Calculated properties

* monoclinic Ni<sub>10</sub>Ir<sub>5</sub>OsTe<sub>32</sub> (space group No. 5): DFT-r2SCAN incompressibility 42 GPa
* DyRuSi2 (space group Cmcm): DFT-PBEsol elastic shear modulus 71 GPa, modulus of elasticity 182 GPa
* cubic ScPd (space group No. 221), (2 2 1)-oriented surface: DFT-r2SCAN E<sub>vac</sub> − E<sub>F</sub> 3.44 eV
* orthorhombic MgZnTa<sub>4</sub>O<sub>12</sub> (space group No. 65): DFT-HSE06 ΔE<sub>f</sub> -2.81 eV atom⁻¹